First-principles data

## hexagonal Cu2 Ni7 in No. 189, neutral vacancy on the nickel sublattice ($\mathrm{V_{Ni}}$) (12-fold site), 27-atom simulation cell, Cu-rich chemical potentials
r2SCAN results
ΔE$_{f}$: 1.35 eV

## orthorhombic perovskite CaTiO$_{3}$ (001) surface, 8.0 Å thick film
PBEsol results
surface energy γ: 1.11 J/m^2

## tetragonal Fe3 Mn3 Ni4 (110) surface in No. 123, 5.2 Å thick film
r2SCAN results
N(E) within ~0.2 eV of E$_{F}$: 0.734 states/eV per atom
spin polarisation near the Fermi level: -58.01 %
largest on-site spin moment: 4.021 Bohr magnetons

## rhombohedral Ag1 Ba4 Li3 Pd4 Zn4 in No. 160
MGGAC results
N(E) within ~0.4 eV of E$_{F}$: 0.530 states/eV per atom

## ZrMoSeTe3 in P3m1, Sb substituting for Te (site 3 of 3), 1 in 12
OFR2 results
N(E) within ~0.4 eV of E$_{F}$: 0.454 states/eV per atom

## Ba2WO5 in Pnma, Ce substituting for Ba (site 1 of 2), 1 in 8
HSE06 results
calculated electronic gap between occupied and empty levels: 0.000 eV
largest on-site spin moment: 0.990 Bohr magnetons

## orthorhombic Mo5 Ti1 V6 in No. 65
PBEsol results
lowest optical phonon frequency at Γ (imaginary shown as negative): 138.2 cm^-1

## BaRu2O6 in Pbam, (010) surface, 10.1 Å film
MACE-MPA-0 (machine-learned potential) results
surface energy γ: 0.81 J/m^2